DFT results

GGA-PBEsol predicts that the (010) facet of Ca6PdAu5 (space group Cmmm) (15.1 Å thick film) has a surface energy of 0.7 J/m^2.

GGA-PBEsol predicts that a substitutional zinc impurity at the platinum site (Zn_Pt) in A15 Mo3Pt (space group Pm-3n) (1 out of 8) has a near-Fermi-level density of states (DOS, window half-width ≈ 0.4 eV) of 0.925 states/eV per atom.

r2SCAN+rVV10 gives ZnIr2Sn2 (space group P-3m1) a volume per atom of 18 Å3/atom.

r2SCAN+SOC predicts that a substitutional calcium impurity at the barium site (Ca_Ba) in BaAg2Sn2 (space group I4/mmm) (1 out of 5) has a near-Fermi-level density of states (DOS, window half-width ≈ 0.4 eV) of 0.360 states/eV per atom.